Calculated properties

GGA-PBEsol run on tetragonal Y₂O₂Te (space group I4/mmm), +1.6% uniaxial strain along [100], other dimensions held finished: calculated band-gap energy = 0.93 eV
DFT-LDA run on In2GaAlP3Bi (space group Cm) finished: atomic volume = 24.7 A^3/atom
DSH run on monoclinic InAl₃Si₂S₂ (space group C2) finished: calculated band-gap energy = 1.94 eV
GGA-PBEsol run on tetragonal AlKGeO₄ (space group I4̄), on the lattice of KAlSiO4 finished: static relative permittivity = 5.6
MEAM (force field) run on tetragonal Ni₄Pt (space group I4/m), -3% uniaxial strain along [110] finished: lowest zone-center optical phonon frequency (negative if imaginary) = 163.0 cm-1
GGA-PBEsol run on monoclinic PtSnHf₂S₈ (space group C2/m) finished: GH = 26.54 GPa, polycrystalline Young's modulus (Hill) = 65.49 GPa, isotropic Poisson ratio (VRH) = 0.234, speed of sound (longitudinal, polycrystalline) = 3.595 km/s, vt (polycrystal) = 2.119 km/s
PET-OMAD-S (machine-learned potential) run on tetragonal Au₄AgBa₂As₃ (space group P4̄m2), on the lattice of Ba2AgAu4Sb3 finished: lowest zone-center optical phonon frequency (negative if imaginary) = -30.68 cm-1
GGA-PBEsol run on orthorhombic MgBa₂S₃ (space group Immm) finished: average electron effective mass = 0.43 m_e
HSE run on monoclinic Ca₄Sr₂TeSe₅ (space group C2/m) finished: mean separation ⟨d⟩ between tellurium and its 6 closest neighbors = 3.120 Å, mean separation ⟨d⟩ between selenium and its 6 closest neighbors = 3.054 Å
r²SCAN run on tetragonal AuGaSr₂N (space group P4/mmm) finished: volumetric mass density = 6.717 g/cc, ⟨dNN⟩ = 2.528 Å, a = 5.290 Å, c-axis length = 4.027 Å, average distance from the Ga site to its 2 nearest neighbors = 2.014 Å
GGA-PBEsol run on trigonal Zn₂Au₂Ba₃As₄ (space group P3̄m1) finished: K0 = 58 GPa
MGGAC run on trigonal ZnPb₅S₆ (space group P3̄m1) finished: average electron effective mass = 0.30 m_e
PET-OMAD-S (machine-learned potential) run on rhombohedral SnRh₂Ba (space group R3̄m) (remark: without LO-TO splitting) finished: highest phonon wavenumber at q = 0 (without LO–TO splitting) = 218 cm-1
HSE run on monoclinic NbTaAsP (space group Pc) finished: atomic volume = 16.4 A^3/atom
MS1 run on orthorhombic Al₂Na₂Po₃Te (space group Fmm2) finished: atomic volume = 30.8 A^3/atom
HSE run on monoclinic Sn₂Cu₂Eu (space group C2/m) finished: net magnetic moment μ = 1.41 μ_B/atom
optB88-vdW run on orthorhombic TiNbHf₂N₄ (space group Pmm2) finished: DOS near EF (about ±0.2 eV) = 0.358 states/eV per atom
PBEsol+DMFT run on Zr6Cr3Ir2Pt (space group Cmmm) finished: largest local d moment surviving at long times in the paramagnet = 1.121 μB, largest instantaneous d-shell magnetic moment = 2.289 μB, quasiparticle mass enhancement = 1.733
GGA-PBEsol run on tetragonal BeO (space group P4₂/mnm) finished: static relative permittivity = 6.9 [lab value: BeO (P63mc): static permittivity = 6.6]
PET-MAD-S 1.6 (machine-learned potential) run on orthorhombic Tl₂Ba₂O₅ (space group Ima2), -2.4% biaxial strain in the (001) plane finished: lowest zone-center optical phonon frequency (negative if imaginary) = 56.74 cm-1
r²SCAN run on tetragonal NbRb₂O₃F (space group I4mm) finished: atomic volume = 16.6 A^3/atom
revPBE0 run on tetragonal Zn₄SSeTe₂ (space group I4̄2m) finished: GH = 26.83 GPa, polycrystalline Young's modulus (Hill) = 68.99 GPa, stiffness matrix element C11 = 77.54 GPa, stiffness matrix element C12 = 42.10 GPa, stiffness matrix element C13 = 41.81 GPa, stiffness matrix element C33 = 75.85 GPa
r²SCAN run on AgZn3InSe5 (space group P1) finished: K0 = 59 GPa
MACE-MPA-0 (machine-learned potential) run on tetragonal Pt₂HfB₂ (space group I4/mmm) finished: atomic volume = 12.4 A^3/atom